DFT results

Sn4GeTe5 (space group R-3m, No. 166) by r2SCAN meta-GGA → r2SCAN band gap without spin-orbit coupling 0.08 eV
Ba5As3H (space group P63/mcm) by r²SCAN+rVV10 → H 1s electron count per atom (filled states) 1.6, centroid of the occupied H 1s PDOS (E_VBM = 0) -3.37 eV
Y5RuAg2 (space group Pbam) by r2SCAN meta-GGA → reflectivity for light of wavelength 450 nm 44 %, reflectivity for light of wavelength 550 nm 50 %, reflectivity for light of wavelength 633 nm 49 %, reflectivity for light of wavelength 650 nm 49 %
NpF4 (space group C2/c) by r2SCAN meta-GGA → magnitude of m_s(Np) with SOC 2.47 μ_B
ScCu3Si2 (space group Immm, No. 71) by r2SCAN meta-GGA → average net Bader charge per Sc atom 1.56 e, average net Bader charge per Cu atom -0.27 e, average net Bader charge per Si atom -0.38 e
MgCoIn4 (space group Pmma, No. 51) by r2SCAN meta-GGA → resistivity–mean free path product along the worst axis 35.9 ×10⁻¹⁶ Ω m²
LaZnGe (space group P63/mmc, No. 194) by r2SCAN meta-GGA → ⟨V_Bader⟩(La) 23.4 Å³, ⟨V_Bader⟩(Zn) 18.8 Å³, ⟨V_Bader⟩(Ge) 27.3 Å³
CuPtCl6 (space group C2/m) by r²SCAN+rVV10 → magnitude of m_s(Cu) with SOC 0.56 μ_B
BaRh2Ga2 (space group Fddd) by r2SCAN meta-GGA → absorption cross section per unit volume of a small sphere in water from 400 to 700 nm 20 μm²/μm³, absorption cross section per unit volume of a small sphere in water from 700 to 1350 nm 5.2 μm²/μm³
Mg2Pd3Cu (space group P4/mmm, No. 123) by r2SCAN meta-GGA → ⟨V_Bader⟩(Mg) 5.4 Å³, ⟨V_Bader⟩(Pd) 21.9 Å³, ⟨V_Bader⟩(Cu) 11.9 Å³
LiYOSe (space group P4/nmm, No. 129) by r2SCAN meta-GGA → hull distance 23 meV per atom, E_coh per atom 5.42 eV/atom, mass density 4.68 g cm⁻³
Ba2Ag3In5 (space group Ibam) by r2SCAN meta-GGA → EFG tensor eigenvalue V_zz for Ba 3.08 ×10²¹ V/m², η_Q(Ba) 0.04, magnitude of e²qQ/h at the Ba site 17.6 MHz, highest zero-field quadrupole resonance frequency of the Ba nuclei 8.78 MHz
Ni5Al (space group P-62m) by r2SCAN meta-GGA → real dielectric function ε_1(633 nm) -11, imaginary part of the dielectric constant at a wavelength of 633 nm 19
BaPd2GaSn (space group P4/nmm) by r2SCAN meta-GGA → reflectance dip wavelength 670 nm, reflectance at the dip minimum 67 %
SiBr3 (disilicon hexabromide) (space group C2/m, No. 12) by r²SCAN+rVV10 → Si 3p electron count per atom (filled states) 2.2, Br 4p electron count per atom (filled states) 5.3, centroid of the occupied Br 4p PDOS (E_VBM = 0) -1.71 eV
Sc12RuAl3 (space group P4/mmm, No. 123) by r2SCAN meta-GGA → number of electrons outside the atoms per formula unit 0.56